Simulation summary

crystal	space group	method	isotropic aggregate VS [km/s]	elastic-constant Debye temperature TD [K]
ordered Pb₂SnTe₂.₅Se₀.₅	C2/m	PET-OMAD-S (machine-learned potential)	1.682	176.1
ordered Ba₀.₅Sr₀.₅PtSn₃	Amm2	SevenNet-l3i5 (machine-learned potential)	1.156	129.4
MnGa₃	P4₂/mnm	DFT (PBEsol)	3.128	411.0
ordered AgAl₀.₅Ga₀.₅Te₂	P2₁	PET-OMat-S (machine-learned potential)	1.634	173.0
Pt₃AgAu	Cm	PET-OMAD-S (machine-learned potential)	1.624	218.7
Zr₆SiGe₅	C2	PET-OMAD-S (machine-learned potential)	3.187	401.2
ordered Sc₃BiSe₅.₅S₀.₅	Pm	PET-OMat-S (machine-learned potential)	2.073	238.2
Ir2Bi2TeS	P21	PET-OMAD-S (machine-learned potential)	2.360	281.7